Computed values

NbAs (R3m) by HSE06 → electronic DOS in a window of about ±0.2 eV centered on the Fermi energy 0.397 states/eV per atom, ⟨v_F⟩ 3.898 10⁵ m/s
rock-salt titanium(IV) carbide (Fm3̄m), +1.5% uniaxial deformation along [001] by r2SCAN+rVV10 → electronic DOS in a window of about ±0.2 eV centered on the Fermi energy 0.128 states/eV per atom, unscreened plasma energy averaged over polarisation directions 3.823 eV, ab-plane unscreened plasma frequency 3.815 eV, ħω_p,c 3.839 eV, ρ_0λ averaged over transport directions 23.20 10⁻¹⁶ Ω m², ρλ figure of merit for basal-plane transport 23.24 10⁻¹⁶ Ω m²